At the PET-MAD-S 1.6 (machine-learned potential) level, NaLi₂TeF [P4/mmm] shows a Debye temperature from elastic constants of 372.0 K.
At the r²SCAN-L level, Hf₂Co₃Si₄ [P2₁/c] shows a calculated E_gap of 0.00 eV.
At the PBEsol level, the (100) surface plane of U₂Pt₂In [P4/mbm] (slab thickness = 7.7 Å) (remark: not the ground state) shows an electron work function of 3.49 eV.
At the PBEsol level, a neutral missing Fe atom (V_Fe) in FeCoAl₂ [P4/mmm] (32-atom simulation cell, +2.25% equibiaxial strain parallel to (001)) shows an average DOS within approximately ±0.4 eV of the Fermi level of 0.780 states/eV per atom, a spin polarization P close to the Fermi level of -35.73 %, a net μ_spin per cell of 3.889 μ_B and a maximum atom-resolved spin moment of 1.746 μ_B.